the gas-phase dissociation TiF3⁺ → TiF2 + F⁺ by ωB97M-V//ωB97X-D3(BJ) (remark: not checked against measurements) -> energy change on dissociation at 0 K 14.25 eV
gas-phase dissociation SiMe2(SMe)⁻ → SiMe(SMe)⁻ + CH3 by ωB97M-V//ωB97X-D3(BJ) (remark: not checked against measurements) -> energy change on dissociation at 0 K 3.06 eV
gas-phase dissociation AlMe3(py)⁺ → AlMe3 + pyridine⁺, py: pyridine by ωB97M-V//ωB97X-D3(BJ) (remark: not checked against measurements) -> energy change on dissociation at 0 K 2.64 eV
gas-phase dissociation ZrCp(NMe2)2⁺ → Zr(NMe2)2 + Cp⁺ by ωB97M-V//ωB97X-D3(BJ) (remark: not checked against measurements; a ground state's spin is unsure; spin-contaminated) -> energy change on dissociation at 0 K 7.55 eV
gas-phase dissociation GeMeI2⁺ → GeMeI + I⁺ by ωB97M-V//ωB97X-D3(BJ) (remark: not checked against measurements) -> energy change on dissociation at 0 K 4.44 eV
the gas-phase dissociation AlH(OH)⁺ → Al(OH) + H⁺ by ωB97M-V//ωB97X-D3(BJ) (remark: not checked against measurements) -> energy change on dissociation at 0 K 7.81 eV
gas-phase dissociation GeEt3⁻ → GeEt2⁻ + C2H5 by ωB97M-V//ωB97X-D3(BJ) (remark: not checked against measurements) -> energy change on dissociation at 0 K 2.63 eV
the gas-phase dissociation SiCl2(NHtBu)⁻ → SiCl(NHtBu) + Cl⁻ by ωB97M-V//ωB97X-D3(BJ) (remark: not checked against measurements) -> energy change on dissociation at 0 K 1.34 eV
gas-phase dissociation TiCp2Cl2⁺ → TiCpCl2 + Cp⁺ by ωB97M-V//ωB97X-D3(BJ) (remark: not checked against measurements) -> energy change on dissociation at 0 K 2.23 eV
gas-phase dissociation Nb(vinyl)Cl4⁺ (rearranged) → Nb(vinyl)Cl3⁺ (rearranged) + Cl by ωB97M-V//ωB97X-D3(BJ) (remark: not checked against measurements) -> energy change on dissociation at 0 K 2.01 eV
gas-phase dissociation GaMe2(CH2tBu)⁻ → GaMe(CH2tBu)⁻ + CH3 by ωB97M-V//ωB97X-D3(BJ) (remark: not checked against measurements; the ion is at best metastable) -> energy change on dissociation at 0 K 2.03 eV
the gas-phase dissociation InH2Ph⁻ → InHPh + H⁻ by ωB97M-V//ωB97X-D3(BJ) (remark: not checked against measurements) -> energy change on dissociation at 0 K 2.96 eV
loss of O⁺ from gas-phase AlOF2⁺ leaving neutral AlF2 by ωB97M-V//ωB97X-D3(BJ) (remark: not checked against measurements; unsure, as CCSD(T) disagrees) -> energy change on dissociation at 0 K 6.39 eV
gas-phase dissociation SiH(OMe)3⁺ → Si(OMe)3⁺ + H by ωB97M-V//ωB97X-D3(BJ) (remark: not checked against measurements) -> energy change on dissociation at 0 K 0.37 eV
gas-phase dissociation SbH(NHMe)2⁺ → Sb(NHMe)2 + H⁺ by ωB97M-V//ωB97X-D3(BJ) (remark: not checked against measurements) -> energy change on dissociation at 0 K 8.47 eV
unimolecular decomposition HfHF2⁻ → F⁻ + HfHF in vacuum by ωB97M-V//ωB97X-D3(BJ) (remark: not checked against measurements; spin-contaminated) -> energy change on dissociation at 0 K 4.48 eV